Simulation summary

crystal	symmetry	system	functional	remark	surface energy [J/m2]
orthorhombic Hf6N	Pmma	(100) slab	r2SCAN	-	2.08
tetragonal Ba4AgCu3S4F4	P-42m	(101) slab	r2SCAN	-	0.53
La2CuN3	Immm	(114) surface	r2SCAN+rVV10	-	1.08
DyIn3O6	I212121	(001) surface	r2SCAN	-	2.08
monoclinic CeGe7O16	C2	(11-2) slab	r2SCAN	-	0.92
cubic K2LiGdH6	Fm-3m	(311) slab	r2SCAN+rVV10	-	0.46
Co3GeSi5	P-3m1	(0001) surface, no spin	r2SCAN	-	0.89
tetragonal Sc5MgCu4	P4/m	(121) slab	r2SCAN	-	1.42
tetragonal Ba2CuGaS4	I-4	(211) slab	r2SCAN	perhaps lowered by a distortion	0.46
trigonal GeSi4H2	P-3m1	(10-10) slab	r2SCAN+D4	-	1.14
cubic TlCu4Au3O12	Im-3	(211) slab	r2SCAN	-	1.23
tetragonal Cu2MgO4	I4_1/amd	(001) slab	r2SCAN+U	-	0.80